crystal & space group & case & functional & electronic DOS in a window of about ±0.4 eV centered on the Fermi energy [states/eV per atom] \\
\hline
HfZrCN & I4̄m2 & neutral hafnium-on-zirconium antisite (next to 4 C and 2 N), 32-atom cell & r2SCAN+SOC & 0.228 \\